Calculated properties

* dhcp copper: r²SCAN (remark: doubtful: the k-mesh, or the interpolation on it, may be too coarse) in-plane (⊥ c) coefficient of linear thermal expansion at 300 K 13.35 ppm/K, linear thermal expansivity along c at 300 K 16.51 ppm/K; vs observed: Cu (fcc, Fm-3m): linear thermal expansion coefficient = 16.7 10⁻⁶/K, linear thermal expansion coefficient = 17.6 10⁻⁶/K (273 to 573 K)